First-principles data

Within r2SCAN meta-GGA, BaLa3O3 (P4/nmm) is found to have a volume of 23.3 Å³/atom.
Within HSE06 hybrid DFT, trigonal CrSeBr (P-3m1) is found to have a computed least direct gap of 2.27 eV.
alpha-B6O was studied in HSE06 hybrid DFT, where its computed band gap equals 2.82 eV.
Nb2MoO6 (P21/m) was studied in r2SCAN meta-GGA, where its density equals 6.19 g/cm³, its energy above competing phases equals 15 meV/atom and its cohesive energy equals 6.53 eV/atom.